DFT results

Crystal  Symmetry  System  Functional  Remark  Result
antiparallel-stacked HfSe₂ bilayer in the AbC AcB configuration  -  under a vertical pressure of 2 GPa, sites lettered from the bottom, anions in capitals  DFT-LDA  not checked against measurements  spacing of the atomic planes bounding the van der Waals gap 2.781 Å; electrostatic potential step Δφ across the slab (vacuum above minus below) 129.5 mV; interlayer shear mode frequency in the rigid-layer approximation 16.2 cm^-1; interlayer breathing mode of rigid layers 40.0 cm^-1; site-averaged interlayer electrostatic potential difference φ_upper − φ_lower 104.2 mV
a-InGaO (In:Ga = 2:1)  -  O atom (bonded to 3 In and 1 Ga at 2.13 to 2.23 Å), defect-free, quenched sample 2  r²SCAN with semicore states  such values missed their lab check; a learned potential made the glass  electric quadrupole coupling constant C_Q of the O-17 nucleus 2.71 MHz
Mg-Ta co-doped wurtzite AlN with 16.7% Mg and 8.33% Ta on the cation sites  -  (0001) film at -3% biaxial strain, one quasi-random Al36Mg8Ta4N48 cell  r²SCAN+rVV10  -  mean atomic charge of Al from Bader analysis 2.50 e; mean atomic charge of Mg from Bader analysis 1.69 e; mean atomic charge of Ta from Bader analysis 2.49 e; mean atomic charge of N from Bader analysis -2.36 e
otherwise H-terminated Si(001)-(2×1) with nonrebonded SB steps  -  reaction SiH3* + H* → SiH2* + H2(g) (elimination from an adsorbed fragment; the group's H leaves with the other site's H) at two neighbouring atoms of a step's edge (Si-SiH3 and Si-H), 4.73 nm² cell  RPBE//r²SCAN+rVV10  not checked against measurements  activation energy barrier (Ea) 2.49 eV
gas-phase oxidative addition of CH₄ to RhCl(PF₃) to form RhH(CH₃)Cl(PF₃)  -  -  CCSD(T)//ωB97X-D3(BJ)  the same calculation in ωB97M-V missed its lab check on activation energies; its basis overbinds saddles with such heavy atoms, so the barrier is probably too low  TS enthalpy relative to isolated reactants (triplet surface, T = 298 K) 88.4 kJ/mol
CH₃C(C)CH* → CH₃C(C)C* + H* on Rh(111)  -  -  harmonic transition-state theory on rev-vdW-DF2  this method missed its lab check on barriers  log10 of the forward rate constant in s⁻¹ at 200 °C 6.6; log10 of the forward rate constant in s⁻¹ at 300 °C 7.7; log10 of the forward rate constant in s⁻¹ at 400 °C 8.5; log10 kb (s⁻¹ per site, unit coverages) at 300 °C 8.6
zinc-blende InAs  -  Rh_In center, with the pure elements as reservoirs  HSE06 hybrid DFT  a lower state may be missing; a hybrid suits this metal reservoir poorly; not checked against measurements  E_form (EF at midgap) 1.53 eV; preferred defect charge q with the electron chemical potential at mid-gap 1 e; ΔEf(q = +1) with the Fermi energy at the VBM 1.32 eV; ΔEf(q = 0) with the Fermi energy at the VBM 1.62 eV
CoSi₂(111) (bare, Si-Co-Si termination)  -  N atom (bonded to 2 C and Ta, and to Si of the surface) of intact adsorbed Ta(NMe2)5, coverage 0.91 per nm²  r²SCAN ΔSCF on r²SCAN+rVV10 geometries  its lab check passed, but had no case like this; at best metastable, as a reacted form is lower  N 1s binding energy (referenced to the Fermi level, calibrated to one measured line) 398.97 eV
gas-phase dissociative ionization e⁻ + VCp2 → VCp⁺ + Cp + 2 e⁻  -  -  ωB97M-V//ωB97X-D3(BJ)  not checked against measurements  0 K thermochemical threshold energy 10.66 eV
amorphous indium gallium zinc oxide with an atomic ratio of In:Ga:Zn = 2:1:1  -  In atom (neighbours O at 2.09, 2.10, 2.15, 2.16, 2.19 and 2.58 Å; nearest metal Zn at 3.03 Å), defect-free, quenched sample 7  r2SCAN meta-GGA  not checked against measurements; a learned potential made the glass  ΔEB(In 1s, initial state) with respect to the pristine-film In average -0.28 eV
amorphous-phase In₂O₃  -  In atom (bonded to 6 O at 2.11 to 2.32 Å), defect-free, quenched sample 2  HSE06 on r²SCAN geometries  such values missed their lab check, which had only other elements; a learned potential made the glass  ¹¹⁵In quadrupolar coupling constant C_Q 257 MHz
wurtzite GaN  No. 186  Sn_Ga–Vac_Ga center, net spin 2 μB at charge 0 and 1 μB at charge -1  HISS  such values missed their lab check  vertical PL energy, conduction band electron captured by the defect at q = 0 1.34 eV; E_abs for electron photoemission to the conduction band from q = -1 (vertical) 2.79 eV; Eem for hole capture at q = -1 (vertical, if radiative) 1.27 eV; vertical absorption energy for exciting a valence band electron to the defect at charge 0 2.72 eV
amorphous indium gallium zinc oxide with an atomic ratio of In:Ga:Zn = 3:1:2  -  O atom (bonded to 3 In and 1 Zn; 2.41 Å from the defect) at an O vacancy (charge +2; the missing O was bonded to 2 In and 1 Zn; nearest metals Zn at 2.0 Å, In at 2.3 Å, In at 2.6 Å, Ga at 3.2 Å and Zn at 3.3 Å)  r2SCAN meta-GGA  such values missed their lab check; a learned potential made the glass  electric quadrupole coupling constant C_Q of the O-17 nucleus 2.95 MHz; EFG asymmetry parameter η 0.61
hydroxylated MgO(111) (13.1 bridging OH/nm²)  -  Si atom (bonded to 4 Cl, and to O of the surface) of intact adsorbed SiCl4, coverage 1.09 per nm²  r²SCAN+rVV10  a bond of the surface opens  smallest bonded Si–Cl distance 2.10 Å; maximum bond distance r_max(Si–Cl) 2.29 Å; Si(adsorbate)-O(surface) bond distance 1.68 Å; z − z(top heavy atom of the adsorbate-free surface) 2.5 Å
boron interstitial impurity at the Σ3 (111)[11̄0] symmetric tilt grain boundary of CsCl-type RhAl  -  most stable site, one solute atom per 0.61 nm²  r2SCAN meta-GGA  -  minimum B-Rh distance from the solute 1.99 Å; on-site moment of the B solute by Hirshfeld population analysis 0.00 μB; Voronoi volume of the B solute 10.2 Å³
Ru (0001), bare  -  (1-ethyl-1,4-cyclohexadiene)(ethylbenzene)ruthenium adsorbed on a full inhibitor layer of ethanol (bound by EtOH → C2H5O* + ½ H2; 5.7 per nm²), 1.57 nm² cell  transition-state theory on optB88-vdW//r²SCAN+rVV10  not checked against measurements; with estimated vibrations  Arrhenius activation energy of molecular desorption at 250 °C 0.86 eV; common logarithm of k_des in s⁻¹ for the molecularly adsorbed species leaving intact at 150 °C 8.8; common logarithm of k_des in s⁻¹ for the molecularly adsorbed species leaving intact at 250 °C 10.8; common logarithm of k_des in s⁻¹ for the molecularly adsorbed species leaving intact at 350 °C 12.1
Ru(CO)5 adsorbed on Al-terminated RuAl(100)  -  -  r²SCAN+rVV10//rev-vdW-DF2  the same calculation in rev-vdW-DF2 missed its lab check on binding energies  ΔG_ads (harmonic approximation, 200 °C, 10 Pa) -0.78 eV; ΔG_ads (harmonic approximation, 300 °C, 10 Pa) -0.46 eV; ΔG_ads (harmonic approximation, 400 °C, 10 Pa) -0.14 eV
an O vacancy in amorphous In-Ga-Zn oxide (In:Ga:Zn = 3:2:1)  -  174-atom sample no. 3  r²SCAN + transition-state theory  a learned potential made the glass; not checked against measurements; corrected for the glass's own relaxation  base-10 logarithm of the defect diffusivity in cm²/s at 100 °C in the +2 charge state -15.8; base-10 logarithm of the defect diffusivity in cm²/s at 200 °C in the +2 charge state -13.0; base-10 logarithm of the defect diffusivity in cm²/s at 300 °C in the +2 charge state -11.1; base-10 logarithm of the defect diffusivity in cm²/s at 400 °C in the +2 charge state -9.9
solid [Rh(acac)3] complex  -  molecular crystal, space group P21/c, 4 formula units per primitive cell, hypothetical packing copied from the Cr analogue  PBE0-D4//rev-vdW-DF2  the same calculation in rev-vdW-DF2 missed its lab check on differences between like compounds  sublimation energy at 0 K without ZPE 136.1 kJ/mol; molar enthalpy of sublimation at T = 298 K 129.3 kJ/mol; D4 vdW part of the vibrationless sublimation energy 142.5 kJ/mol
NiSi (nickel silicide)  No. 62  free-standing 0.84 nm thick (001) film, 12 atomic layers, both faces Si-terminated and cut 0.59 Å above the next Ni layer, with 5.9 H atoms/nm² adsorbed in an ordered layer on the top face, 300 K, current along [010]  r2SCAN meta-GGA  not checked against measurements  ballistic conductance per unit width 5.32 G₀/nm; conductance per unit cross-section in the ballistic limit 0.493 ×10¹⁵ S/m²; ballistic conductance per area normalized to the bulk value 0.871; electrical conductivity normalized to the bulk value for the same constant relaxation time 0.668
the gas-phase reaction Al(dmap)(CH3)2 → Al(CH3NCH2CH(CH3)O)(CH3)2 + CH3  -  dmap: 1-dimethylamino-2-propoxide  ωB97M(2)//PBE0-D3(BJ)  not checked against measurements  enthalpy change for the reaction at 298 K 337.4 kJ/mol
NbF₅ + HN(CH₃)₂ → Nb(N(CH₃)₂)F₄ + HF (protonolysis, gas phase)  -  -  transition-state theory with Eckart tunneling on r²SCAN-D4//ωB97X-D3(BJ)  the same calculation in ωB97M-V missed its lab check on rates; the pair may be trapped as a complex  log₁₀ of the rate coefficient in cm³ molecule⁻¹ s⁻¹ at 100 °C in the high-pressure limit -19.5; log₁₀ of the rate coefficient in cm³ molecule⁻¹ s⁻¹ at 200 °C in the high-pressure limit -18.2; log₁₀ of the rate coefficient in cm³ molecule⁻¹ s⁻¹ at 300 °C in the high-pressure limit -17.3; log₁₀ of the rate coefficient in cm³ molecule⁻¹ s⁻¹ at 400 °C in the high-pressure limit -16.7
H-loss channel forming GeFCl₂⁻ in DEA to gaseous GeHFCl₂  -  -  PBE0-D3(BJ)//ωB97X-D3(BJ)  not checked against measurements  0 K thermochemical threshold energy -0.47 eV
the gas-phase ion-pair formation e⁻ + IrF2(NH2) → IrF(NH2)⁺ + F⁻ + e⁻  -  -  PBE0-D3(BJ)//ωB97X-D3(BJ)  not checked against measurements  0 K thermochemical threshold energy 9.54 eV
amorphous Ga2O3  -  O atom (neighbours Ga at 1.83 Å (which has 4 O), Ga at 1.92 Å (6 O), Ga at 1.97 Å (5 O); 2.5 Å from the defect) at interstitial H (charge -1; as H on metal; nearest metals Ga at 1.6 Å, Ga at 2.0 Å, Ga at 2.7 Å, Ga at 2.8 Å and Ga at 3.2 Å)  r²SCAN ΔSCF  not checked against measurements; a learned potential made the glass; usually not the lowest form at this charge; without the cell's charged background, about 0.2 eV higher per unit of positive charge  O 1s chemical shift in binding energy, referenced to the average of all O sites in the defect-free film -0.10 eV
hydroxylated monoclinic ZrO₂(1̄11) surface (4.5 bridging OH/nm²)  -  surface Zr atom (bonded to 6 O, and to S of the adsorbate; 1.2 Å below the adsorbate-free surface's top heavy atom) beside reacted PhSH (split into C6H5S (on Zr) and H (on O)), coverage 0.75 per nm²  r²SCAN ΔSCF on r²SCAN+rVV10 geometries  its lab check passed, but had no case like this; other products may be lower; less sure for a transition metal in a compound  XPS chemical shift of Zr 3d5/2 from the substrate component -0.02 eV; initial-state component of the Zr 3d5/2 binding energy shift with respect to the substrate line 0.10 eV; screening component of the substrate-referenced zirconium 3d5/2 binding-energy shift -0.12 eV
isolated neutral Cu–Rh atom pair  -  lowest electronic state found, classical scattering by the repulsive part of the potential, by centre-of-mass energy  scalar-relativistic PBE0  not checked against measurements  diffusion cross section at 100 eV 3.97 Å²; diffusion cross section at 300 eV 2.52 Å²; diffusion cross section at 1000 eV 1.41 Å²; diffusion cross section at 3000 eV 0.772 Å²
zinc-blende GaP  F-43m  interstitial H, charge -1, no free-carrier scattering, 1e20 defects/cm³  r²SCAN + T-matrix and Boltzmann transport  this method missed its lab check on dopants that give free carriers; the defect's scattering is probably a little low  mean inverse phonon lifetime at 0.5 THz from defect-induced force-constant changes alone 0.016 ns⁻¹; mean inverse phonon lifetime at 1 THz from defect-induced force-constant changes alone 0.37 ns⁻¹; mean inverse phonon lifetime at 1.5 THz from defect-induced force-constant changes alone 6.9 ns⁻¹; mean inverse phonon lifetime at 2 THz from defect-induced force-constant changes alone 160 ns⁻¹; mean inverse phonon lifetime at 3 THz from defect-induced force-constant changes alone 56 ns⁻¹
a-GaZnO (Ga:Zn = 1:5)  -  O atom (neighbours Ga at 1.84 Å (which has 3 O), Zn at 1.92 Å (3 O), Zn at 1.94 Å (4 O); 2.8 Å from the defect) at an O vacancy (charge +1; the missing O was bonded to 1 Ga and 3 Zn; nearest metals Ga at 1.8 Å, Zn at 2.3 Å, Zn at 2.3 Å, Zn at 2.4 Å and Zn at 3.5 Å)  LAK on r²SCAN geometries  not checked against measurements; a learned potential made the glass; this form is never the stable one in HSE06  ¹⁷O isotropic hyperfine coupling constant -52.1 MHz; smallest-magnitude principal value of the ¹⁷O hyperfine tensor -33.5 MHz; ¹⁷O hyperfine coupling Ayy (intermediate-magnitude principal value) -33.8 MHz; principal value of A(¹⁷O) with the largest magnitude -89.2 MHz
Cl occupying the oxygen site in a-InGaZnO₄ cooled from the melt at 270 K/ps  -  charge -1, as a chloride ion, with two electrons trapped near it, with Cl bonded to Ga at 2.22 Å, Zn at 2.44 Å, In at 2.67 Å  r2SCAN meta-GGA  a learned potential made the glass; in a larger cell the conduction band may take its electrons  wavenumber of the highest harmonic normal mode of the defect in a frozen host 316 cm^-1; Bader effective charge of that Cl -0.58 e
monoclinic HfO2  P21/c  interstitial Au, net spin 0 μB at charge +1 and 1 μB at charge 0  DD-r²SCAN + one-dimensional multiphonon theory with HSE06 coupling  one charge is never the lowest (negative U); from an extrapolated curve; near or past the s-wave limit, so it only shows fast capture; such values missed their lab check badly, and real capture can be far faster  electron trapping cross-section at room temperature, direct multiphonon mechanism, trap charge +1 before capture 1.4e-14 cm²
gas-phase reaction In(OMe) → In + OMe  -  -  PBE0-D3(BJ)  not checked against measurements; spin-orbit coupling is treated only roughly  bond-breaking enthalpy at 298 K 313.4 kJ/mol; entropy of reaction, ΔS_rxn (T = 298 K, P = 1 bar) 101 J/(mol K)